{"formula": "TaMo7PdAu3", "sg": "C2/m", "xc": "r2SCAN meta-GGA", "V/N [A^3/atom]": 16.2}